With r2SCAN+SOC, we obtain for a neutral missing Rh atom (V_Rh) in rhombohedral Ba8Rh3Ag (space group R-3m) (24-atom cell, μ_i = μ_i(pure element)) (remark: doubtful: it includes the strain energy of another functional's geometry) an E_form of 0.30 eV.
With PET-OMat-S (machine-learned potential), we obtain for a neutral S vacancy (site 4 of 6) in Ta3WS6Te2 (space group P1) (24-atom cell, from the pure elements) (remark: doubtful: it includes the strain energy of another functional's geometry) an E_form of 3.07 eV.
With DFT (r2SCAN), we obtain for a neutral Rh-on-In antisite defect (Rh_In) in tetragonal MnRh2In (space group P4/mmm) (32-atom supercell at -1% equibiaxial strain parallel to (001), pure elements as reservoirs) an E_form of 1.93 eV.
With DFT (r2SCAN), we obtain for a neutral missing Ag atom (V_Ag) in rhombohedral Sr3Ag2 (space group R-3) (Ag-rich limit, 30-atom supercell) an E_form of 0.76 eV.